Computed values

[DFT-r2SCAN] hexagonal PtCa (space group No. 194): imaginary part of the interband dielectric function at 0.5 eV = 12, imaginary part of the interband dielectric function at 0.75 eV = 5.5, imaginary part of the interband dielectric function at 1 eV = 5.1, imaginary part of the interband dielectric function at 1.25 eV = 5.4, imaginary part of the interband dielectric function at 1.5 eV = 5.4, imaginary part of the interband dielectric function at 2 eV = 4.6
[DFT-r2SCAN] monoclinic VMgEu2O6 (space group No. 12): number of 2p electrons per oxygen atom in filled states = 4.9, band center ε_2p − EF of occupied O states = -3.95 eV
[DFT-r2SCAN] triclinic Ta8Sr20O39 (space group No. 1): average QTAIM atomic volume of Sr = 16.8 Å3, average QTAIM atomic volume of Ta = 9.9 Å3, average QTAIM atomic volume of O = 15.1 Å3
[r2SCAN+rVV10 shifted to the HSE06 gap] tetragonal AmCs2Cl4 (space group No. 139): ordinary refractive index at 589 nm = 1.98, refractive index n in the crystallographic c direction at λ = 589 nm = 1.75
[DFT-r2SCAN] CaAlSi2 (space group P-3m1): single-crystal elastic constant C11 = 142 GPa, single-crystal elastic constant C12 = 52.0 GPa, single-crystal elastic constant C13 = 32.8 GPa, single-crystal elastic constant C33 = 81.0 GPa, single-crystal elastic constant C44 = 41.3 GPa, single-crystal elastic constant C14 = 13.3 GPa
[DFT-r2SCAN] orthorhombic Rh2Ce3Si2 (space group No. 57): V/N = 21.2 A^3/atom
[DFT-r2SCAN] rhombohedral Cr3VHf2 (space group No. 166): Weiss temperature = -2400 K
[DFT-r2SCAN] tetragonal Mn3CoN4 (space group No. 121): unsigned quadrupole coupling constant (QCC) of N = 0.369 MHz, frequency of the uppermost N NQR line = 0.294 MHz
[r2SCAN+rVV10] Cs3YBi2 (space group Ibam): centre of gravity of the occupied Bi 6p states with respect to the top of the valence band = -0.98 eV
[r2SCAN+rVV10] orthorhombic Rb4CsI5 (space group No. 71): energy above the hull (EAH) = 11 meV per atom, cohesive energy Ec = 2.85 eV/atom, mass per unit volume = 3.66 g/cm³, heat of formation with spin-orbit effects included = -1.704 eV/atom
[DFT-r2SCAN] Sr3CaZn (space group C2/m): plasma frequency ωp = 1.52 eV, square root of the mean-square Fermi velocity = 2.30 ×10⁵ m/s, interconnect figure of merit ρλ = 56.0 ×10⁻¹⁶ Ω m², lowest plasma frequency ωp = 0.92 eV, max. plasma freq. = 1.77 eV, resistivity–mean free path product along the best axis = 40.3 ×10⁻¹⁶ Ω m²
[r2SCAN+U] monoclinic In2CeLiBr6 (space group No. 14): net magnetization = 0.036 T
[r2SCAN+U] CsBe2UCl8 (space group R-3): U spin moment magnitude (with SOC) = 2.63 Bohr magnetons, total ms (with SOC) = 2.90 μB per formula unit
[DFT-r2SCAN] orthorhombic Sn3Pt2PdLaCa2 (space group No. 38): DOS(EF) (with SOC) = 0.46 per eV per atom
[DFT-r2SCAN] monoclinic Mo4W2VNb2 (space group No. 12): imaginary part of the interband dielectric function at 0.5 eV = 61, imaginary part of the interband dielectric function at 0.75 eV = 41, imaginary part of the interband dielectric function at 1 eV = 34, imaginary part of the interband dielectric function at 1.25 eV = 36, imaginary part of the interband dielectric function at 1.5 eV = 32, imaginary part of the interband dielectric function at 2 eV = 26
[DFT-r2SCAN] tetragonal Zn3TiZr12 (space group No. 123): avg. Bader charge (Zr) = 0.33 e, avg. Bader charge (Ti) = 0.19 e, avg. Bader charge (Zn) = -1.38 e
[DFT-r2SCAN] orthorhombic AgCu3 (space group No. 47): single-crystal elastic constant C44 = 85.9 GPa, single-crystal elastic constant C55 = 46.0 GPa, single-crystal elastic constant C66 = 81.6 GPa
[r2SCAN+U shifted to the HSE06 gap] monoclinic FeAgBaF7 (space group No. 9): refractive index at 589 nm nearly normal to the ab plane = 1.56, n (E ∥ b, λ = 589 nm) = 1.69, refractive index n at 5° from [100] (λ = 589 nm) = 1.71
[r2SCAN+rVV10] cubic Pd3NbSe4 (space group No. 215): plasma frequency ωp = 2.61 eV, square root of the mean-square Fermi velocity = 2.24 ×10⁵ m/s, interconnect figure of merit ρλ = 18.2 ×10⁻¹⁶ Ω m²
[DFT-r2SCAN] Ti2CoIr2CuAl2 (space group P-4m2): resistivity–mean free path product along the worst axis = 14.9 ×10⁻¹⁶ Ω m²
[DFT-r2SCAN] cubic AuMnSb (space group No. 216), 121Sb Mössbauer spectrum: isomer shift (IS) at the Sb site relative to InSb = -0.62 mm/s, eQV_zz(Sb) = 0.00 mm/s
[r2SCAN+rVV10] rhombohedral ZnSnAs2 (zinc tin arsenide) (space group No. 160): imaginary part of the interband dielectric function at 3 eV = 9.3, imaginary part of the interband dielectric function at 5 eV = 13
[DFT-r2SCAN] tetragonal Ga4PdRh3Ca2 (space group No. 115): absorption cross section per particle volume (C_abs/V) for a small sphere immersed in water, 400 to 700 nm = 22 μm²/μm³, absorption cross section per particle volume (C_abs/V) for a small sphere immersed in water, 700 to 1350 nm = 4.4 μm²/μm³
[r2SCAN shifted to the HSE06 gap] orthorhombic magnesium metasilicate perovskite: absorption threshold for vertical transitions at α = 1 μm⁻¹ = 8.12 eV, theoretical E_onset − Eg = 0.18 eV, absorption threshold for vertical transitions at α = 10 μm⁻¹ = 8.73 eV, direct optical absorption coefficient α at λ = 589 nm = 0.00 per μm, photovoltaic efficiency limit of a 0.5 μm film from direct optical transitions = 0.0 %
[DFT-r2SCAN] monoclinic PtZr2Ge (space group No. 11): electronic DOS at the Fermi energy = 0.66 per eV per atom
[DFT-r2SCAN] orthorhombic NiCo3 (space group No. 25): heat of formation = 0.00 eV/atom
[r2SCAN+U+rVV10] InGa2TiBr6 (space group P-1): minimum Ti–Br interatomic distance = 2.57 Å, minimum Ga–Br interatomic distance = 2.66 Å, minimum In–Ga interatomic distance = 3.14 Å
[DFT-r2SCAN] orthorhombic Zn2Cu2Ca3Si4 (space group No. 71): heat of formation = -0.45 eV/atom
[DFT-r2SCAN] orthorhombic Ag2SrBSe4 (space group No. 23): minimum B–Se interatomic distance = 2.07 Å, minimum Ag–Se interatomic distance = 2.58 Å, minimum Sr–Se interatomic distance = 3.22 Å
[r2SCAN+U+rVV10] rhombohedral CrTlK2I6 (space group No. 148): K-site Vzz = 0.87 ×10²¹ V/m², K quadrupolar asymmetry parameter ηQ = 0.02, unsigned quadrupole coupling constant (QCC) of K = 1.27 MHz, frequency of the uppermost K NQR line = 0.634 MHz, Tl-site Vzz = 4.64 ×10²¹ V/m², Tl quadrupolar asymmetry parameter ηQ = 0.05
[DFT-r2SCAN] triclinic AlAu4Cu5 (space group No. 2): resistivity–mean free path product along the worst axis = 10.9 ×10⁻¹⁶ Ω m²
[DFT-r2SCAN] cubic CdNi4Y (space group No. 216): average QTAIM atomic volume of Y = 13.5 Å3, average QTAIM atomic volume of Ni = 13.5 Å3, average QTAIM atomic volume of Cd = 17.1 Å3